DFT results

r²SCAN+rVV10 run on NiLa2Sb [No. 62] finished: mean atomic volume = 28 Å³/atom
DFT (r2SCAN) run on Ti2Ta4Si3C3 [C2/c] finished: mean atomic volume = 13 Å³/atom
DFT (r2SCAN) run on Hg2Cs3F9 [No. 164] finished: mean atomic volume = 20 Å³/atom
r²SCAN+rVV10 run on C12H15N3S [No. 2] finished: mean atomic volume = 9 Å³/atom